{"compound": "Zr-Ir-Cu compound ZrIrCu", "space_group": "Cmcm, #63", "system": "(1 0 0) face, film thickness 4.2 Å", "method": "PBEsol", "γ_surf [J m⁻²]": 2.20}
{"compound": "HfTa4CN3", "space_group": "Cm", "method": "PET-OMAD-S (machine-learned potential)", "atomic volume [Å3/atom]": 11.7}
{"compound": "Sr3MgCu3", "space_group": "P21/m", "system": "neutral Cu vacancy (9-fold site), 28-atom cell, from the pure elements", "method": "SG4", "remark": "doubtful: it includes the strain energy of another functional's geometry", "defect formation energy [eV]": 0.05}
{"compound": "ordered W₀.₅Mo₀.₅Si", "space_group": "P4mm, #99", "system": "Mo-site Ta, 1/8 substitution", "method": "r²SCAN+rVV10", "energy of substitution [eV]": 0.07}